vacuum-separated Hf<sub>0.5</sub>Zr<sub>0.5</sub>O<sub>2</sub> (101) slab containing 8 cation planes and constructed from the non-centrosymmetric orthorhombic structure (space group Pca2_1), polar axis c, Hf and Zr in alternate planes, with 2 × (F⁻ added on the positive face and O replaced by F on the negative face) per 37 Å² cell / r2SCAN+rVV10 (remark: not checked against measurements; the bare film is only metastable; it may have no barrier to the lower form; only metastable) / change in ionisation energy from the bare film (from the bulk band edge, mean of both faces): 0.06 eV